DFT-PBEsol run on Co2Cu (space group P-3m1) finished: mean Fermi velocity = 3.690 10⁵ m/s, spin polarisation near the Fermi level = -56.02 %, largest spin moment on one atom = 1.578 μB